- amorphous oxide of In and Zn in the atomic ratio 1:5, In atom (neighbours O at 2.07, 2.10, 2.12, 2.21 and 2.27 Å; nearest metal Zn at 2.98 Å; 4.36 Å from the defect) at interstitial H (charge 0; as H on metal; nearest metals Zn at 1.7 Å, Zn at 1.8 Å, Zn at 2.9 Å, Zn at 3.2 Å and Zn at 3.2 Å): HSE06 on r²SCAN geometries (remark: a learned potential made the glass; this form is never the stable one in HSE06) net s spin on the atom (in its PAW sphere) -0.001 electrons, net p spin on the atom (in its PAW sphere) 0.000 electrons, net d spin on the atom (in its PAW sphere) 0.001 electrons
- two-atom system of uncharged C and Cd in free space, for the lowest-energy unrestricted determinant found: scalar-relativistic r²SCAN net number of unpaired spins (1.6 Å apart) 2, net number of unpaired spins (1.8 Å apart) 2
- bare (0001)-oriented ruthenium surface, O atom (bonded to 3 Ru of the surface) of adsorbed atomic O, adsorbed at an areal density of 0.99/nm²: r²SCAN ΔSCF on r²SCAN+rVV10 geometries core-level O 1s binding energy (from the Fermi level, calibrated to one measured line) 530.32 eV
- N dangling bond (back-bonded to two Ga and one Al) near the Al₂O₃/Al₀.₂₅Ga₀.₇₅N(0001) interface, 1.1 Å into the Al0.25Ga0.75N from interface 2, the N face, (000-1), of Al0.25Ga0.75N against Al2O3, total charge +1, reaction: among the atoms of N-H + H on an anion, a step that breaks N-H and O-H and forms N-H and O-H: HSE06 + transition-state theory with a kT/h prefactor (remark: one path at one site in one model; a more direct path may be much lower; more than one step, with one saddle converged; not checked against measurements) log10 of the zero-point-corrected forward rate per second (at 125 °C) 5.0, log10 of the zero-point-corrected forward rate per second (at 400 °C) 8.5, log10 of the zero-point-corrected reverse rate per second (at 125 °C) 5.0, log10 of the zero-point-corrected reverse rate per second (at 400 °C) 8.5
- AlCl₃ on the bare copper (110) surface, adsorbed as the whole molecule, 0.93 per square nanometre: r²SCAN+rVV10 net Bader charge on the adsorbate -0.09 e, work function change on adsorption 0.31 eV
- reaction IrCp(CO)2* + O* → Ir(cyclo[CCHCHCHCH])(CO)2* + OH* on Ir(211): harmonic transition-state theory on r²SCAN+rVV10//rev-vdW-DF2 (remark: the same calculation in rev-vdW-DF2 missed its lab check on barriers) log10 of the backward rate constant in s⁻¹ (300 °C, per site at unit coverages) -10.8
- Si DB (SiO2≡Si•) near the SiO₂/strained Si₀.₇₅Ge₀.₂₅(110) interface (Si₀.₇₅Ge₀.₂₅ lattice-matched to Si), 1.4 Å into the amorphous SiO2 from interface 1, total charge 0, reaction: Si• + NH3 → Si-NH2 + H: DFT-r2SCAN (remark: one path at one site in one model; the released atom ends up bonded, not free; an end point may not be fully relaxed; the path dips below its end; not checked against measurements) reaction energy (final less initial state) -0.50 eV
- electron-impact cracking of ReOF gas to ReF⁺ + O + 2e⁻: ωB97M-V//ωB97X-D3(BJ) (remark: not checked against measurements) thermochemical threshold energy at 0 K 14.88 eV
- Si, tin on a lattice site next to the hydrogen interstitial, spin-polarized, total moment 0 μB at charge state +1 and 1 μB at charge state 0, not the lowest-energy structure but a metastable one at charge state +1: DFT-HSE06 (remark: one charge is never the lowest (negative U); other motions may carry the capture; such barriers missed their lab check, and real ones can be far lower) Marcus capture barrier (electron capture at charge +1) 1.72 eV
- two-atom system of uncharged Na and Pb in free space, lowest-lying state found, measured from the free-atom dissociation limit: scalar-relativistic CCSD(T) (remark: not checked against measurements; lacks spin-orbit coupling, which matters here) interaction energy (0.9 Å apart) 187.4 eV, interaction energy (1 Å apart) 121.0 eV, interaction energy (1.1 Å apart) 77.92 eV, interaction energy (1.2 Å apart) 50.77 eV, interaction energy (1.3 Å apart) 33.63 eV, interaction energy (1.4 Å apart) 22.65 eV
- Ta(NMe2)5 adsorbed on fluorinated monoclinic HfO2(-111), with 18.3 F per nm², adsorbed as the whole molecule, 0.76 per square nanometre: r²SCAN+rVV10 (remark: not checked against measurements; the surface is metastable, as it has a lower form; a bond of the surface opens) adsorption energy (negative if bound) -1.90 eV
- SiO₂ [P3₁21, No. 152], cleavage along the (0001) plane, α-quartz prototype, cleavage plane between layers spaced by 0.54 Å, terminating species O on each side: DFT-r2SCAN (remark: on a k-mesh that may miss the band edges) calculated band gap (at a rigid opening of 1.05 Å) 3.32 eV, calculated band gap (at a rigid opening of 1.4 Å) 2.55 eV, calculated band gap (at a rigid opening of 1.9 Å) 2.02 eV, calculated band gap (at a rigid opening of 2.6 Å) 1.82 eV, calculated band gap (at a rigid opening of 3.6 Å) 1.77 eV